compound & symmetry & functional & remark & result & experiment \\
\hline
Bi₂CuSbO₆ & P2₁/c & DFT-r2SCAN & - & optical permittivity ε_opt 6.13; real part of the refractive index 2.48; optical anisotropy Δn 0.136; electronic zero-frequency reflectivity R(0) 0.180; αel 20.6 Å³ per formula unit; wavenumber of the highest-lying longitudinal polar phonon 645 cm-1 & - \\
chalcopyrite BeSnN₂ & - & DFT-r2SCAN & - & optical permittivity ε_opt 6.12; phonon contribution to the static permittivity 5.48; real part of the refractive index 2.47; optical anisotropy Δn 0.045; electronic zero-frequency reflectivity R(0) 0.180; αel 6.63 Å³ per formula unit & - \\
BaCeN₂ & P6₃/mmc & DFT-r2SCAN & - & optical permittivity ε_opt 9.51; phonon contribution to the static permittivity 59.5; real part of the refractive index 3.08; optical anisotropy Δn 0.025; electronic zero-frequency reflectivity R(0) 0.260; αel 13.0 Å³ per formula unit & - \\
Ba₂CuHgO₄ & P4/mmm & DFT-HSE06 & - & optical permittivity ε_opt 4.17; real part of the refractive index 2.04; optical anisotropy Δn 0.107; electronic zero-frequency reflectivity R(0) 0.117; αel 17.8 Å³ per formula unit & - \\
NiMn5O12 & C2/m & DFT-HSE06 & - & optical permittivity ε_opt 6.84; real part of the refractive index 2.62; optical anisotropy Δn 1.203; electronic zero-frequency reflectivity R(0) 0.200; αel 29.3 Å³ per formula unit & - \\
BiCuSCl₂ & Cmcm & DFT-r2SCAN & has imaginary modes & optical permittivity ε_opt 7.73; real part of the refractive index 2.78; optical anisotropy Δn 0.286; electronic zero-frequency reflectivity R(0) 0.222; αel 18.1 Å³ per formula unit; wavenumber of the highest-lying longitudinal polar phonon 315 cm-1 & - \\
Y₂NiTiO₆ & P2₁/c & r²SCAN+U and HSE06 & - & optical permittivity ε_opt 4.62; phonon contribution to the static permittivity 17.9; real part of the refractive index 2.15; optical anisotropy Δn 0.047; electronic zero-frequency reflectivity R(0) 0.133; αel 14.7 Å³ per formula unit & - \\
PbRe2O8 & P31m & DFT-HSE06 & - & optical permittivity ε_opt 3.51; real part of the refractive index 1.87; optical anisotropy Δn 0.096; electronic zero-frequency reflectivity R(0) 0.092; αel 18.9 Å³ per formula unit & - \\
BaMgAsF & P4/nmm & DFT-r2SCAN & - & optical permittivity ε_opt 5.48; phonon contribution to the static permittivity 8.02; real part of the refractive index 2.34; optical anisotropy Δn 0.333; electronic zero-frequency reflectivity R(0) 0.161; αel 13.3 Å³ per formula unit & - \\
Na₂BO₂(OH) & Pnma & DFT-r2SCAN & - & optical permittivity ε_opt 2.30; phonon contribution to the static permittivity 3.93; real part of the refractive index 1.52; optical anisotropy Δn 0.114; electronic zero-frequency reflectivity R(0) 0.042; αel 5.27 Å³ per formula unit & - \\
RbY2CuS4 & Cmcm & DFT-HSE06 & - & optical permittivity ε_opt 5.33; real part of the refractive index 2.31; optical anisotropy Δn 0.169; electronic zero-frequency reflectivity R(0) 0.156; αel 26.4 Å³ per formula unit & - \\
MnTaWO₆ & P4₂nm & DFT-HSE06 & - & optical permittivity ε_opt 5.38; real part of the refractive index 2.32; optical anisotropy Δn 0.021; electronic zero-frequency reflectivity R(0) 0.158; αel 14.9 Å³ per formula unit & - \\
cubic HgF₂ & - & DFT-r2SCAN & - & optical permittivity ε_opt 3.40; phonon contribution to the static permittivity 7.25; real part of the refractive index 1.84; optical anisotropy Δn 0.000; electronic zero-frequency reflectivity R(0) 0.088; αel 4.53 Å³ per formula unit & - \\
Na₂Mo₃Te₃O₁₆ & C2 & DFT-r2SCAN & - & optical permittivity ε_opt 4.19; real part of the refractive index 2.05; optical anisotropy Δn 0.109; electronic zero-frequency reflectivity R(0) 0.118; αel 41.5 Å³ per formula unit; wavenumber of the highest-lying longitudinal polar phonon 956 cm-1 & - \\
CaYAlO₄ & I4mm & DFT-r2SCAN & - & optical permittivity ε_opt 3.82; phonon contribution to the static permittivity 19.9; real part of the refractive index 1.95; optical anisotropy Δn 0.032; electronic zero-frequency reflectivity R(0) 0.104; αel 9.03 Å³ per formula unit & CaYAlO4 (I4/mmm): refractive index = 1.9077 (at 589 nm, middle principal value) \\
BaSrTiS₄ & P2₁/m & DFT-HSE06 & - & optical permittivity ε_opt 4.73; real part of the refractive index 2.17; optical anisotropy Δn 0.046; electronic zero-frequency reflectivity R(0) 0.137; αel 24.7 Å³ per formula unit & - \\